rev-vdW-DF2 predicts that CCHCHCO/Rh(111) (remark: this method missed its lab check) has a ΔE_f (vs. CH4(g), H2O(g), H2(g)) of 4.18 eV.

DFT-r2SCAN predicts that cleavage on the (100) plane of NiSi [Pnma] (MnP-type structure, axes b < a < c) (remark: this method missed its lab check; r2SCAN probably overstates the clean faces' magnetism; leaves out plastic flow and lattice trapping) has a lowest mode-I Griffith critical stress intensity K_G among all crack-front directions of 1.02 MPa m^0.5 and a Griffith fracture toughness K_Ic (max. over crack front orientations) of 1.11 MPa m^0.5.